Simulation summary

HSE06 run on NbP2 in C2/m, (010) surface, 9.7 Å film (remark: doubtful: it includes the strain energy of another functional's geometry) finished: surface energy σ = 2.03 J/m2
optB88-vdW run on RbAg3S2 in C2/m, No. 12 finished: theoretical largest energy gap near the Fermi level = 0.258 eV, theoretical energy gap between occupied and unoccupied states = 0.258 eV
BEEF-vdW run on PbCdOCl2 (010) surface in P2_1/c, No. 14, 6.0 Å thick film (remark: doubtful: it includes the strain energy of another functional's geometry) finished: surface energy σ = 0.18 J/m2
vdW-DF-cx run on Cu3Al in I4/mmm, No. 139 finished: density of states within about 0.4 eV of the Fermi energy = 0.292 states/eV per atom
mBEEF run on Ta2W (001) surface in I4/mmm, No. 139, 14.6 Å thick film finished: electron work function = 3.99 eV
PBEsol run on PdZrAs2, (100) film, about 8 Å thick (on the ordered crystal's own axes) finished: density of states within about 0.2 eV of the Fermi energy = 0.689 states/eV per atom
r2SCAN run on Mn2ZrGe2, (100)-oriented film, thickness: approx. 8 Å, indexing: ordered cell, substitution: Fe for outermost Mn finished: magnetization M = 0.96 μ_B/atom
HISS run on Pd8AuIn2 in C2/m, No. 12 finished: theoretical band gap E_g = 0.00 eV